{"compound": "Nb4BCS2", "space_group": "P-3m1", "method": "SevenNet-0 (machine-learned potential)", "lowest optical-branch frequency at the BZ center (negative for an imaginary mode) [cm⁻¹]": -33.52}
{"compound": "NbAs", "space_group": "I41md", "system": "+1% biaxial strain in the (001) plane", "method": "PET-OMAD-S (machine-learned potential)", "lowest optical-branch frequency at the BZ center (negative for an imaginary mode) [cm⁻¹]": 138.2}
{"compound": "Heusler SnCuRh2", "space_group": "No. 225", "system": "+3.6% (001) biaxial strain, out-of-plane dimension fixed", "method": "r²SCAN", "lowest optical-branch frequency at the BZ center (negative for an imaginary mode) [cm⁻¹]": 134.0}
{"compound": "hexagonal diamond Si", "system": "(0001) plane strained biaxially by +1.5%", "method": "EDIP (force field)", "lowest optical-branch frequency at the BZ center (negative for an imaginary mode) [cm⁻¹]": 184.2}
{"compound": "TiHfPb2O6", "space_group": "No. 160", "method": "GGA-PBEsol", "lowest optical-branch frequency at the BZ center (negative for an imaginary mode) [cm⁻¹]": -65.23}
{"compound": "MoSTe", "space_group": "R3m", "method": "PET-OMat-S+D3(BJ) (machine-learned potential)", "lowest optical-branch frequency at the BZ center (negative for an imaginary mode) [cm⁻¹]": 162.2}
{"compound": "ScYN2", "space_group": "No. 123", "method": "WC", "lowest optical-branch frequency at the BZ center (negative for an imaginary mode) [cm⁻¹]": -172.5}
{"compound": "InSc4YN6", "space_group": "No. 12", "method": "GGA-PBEsol", "lowest optical-branch frequency at the BZ center (negative for an imaginary mode) [cm⁻¹]": 133.6}
{"compound": "GeSi3", "space_group": "P-6m2", "system": "+1.5% biaxial strain in the (11-20) plane", "method": "optB88-vdW", "lowest optical-branch frequency at the BZ center (negative for an imaginary mode) [cm⁻¹]": 68.43}
{"compound": "BaAgBi", "space_group": "P63/mmc", "method": "GGA-PBEsol", "lowest optical-branch frequency at the BZ center (negative for an imaginary mode) [cm⁻¹]": 32.20}
{"compound": "TiHfBiNaO6", "space_group": "No. 216", "method": "MACE-MPA-0+D3(BJ) (machine-learned potential)", "lowest optical-branch frequency at the BZ center (negative for an imaginary mode) [cm⁻¹]": -247.0}
{"compound": "Nb2TiN3", "space_group": "No. 12", "method": "SevenNet-l3i5 (machine-learned potential)", "lowest optical-branch frequency at the BZ center (negative for an imaginary mode) [cm⁻¹]": -72.24}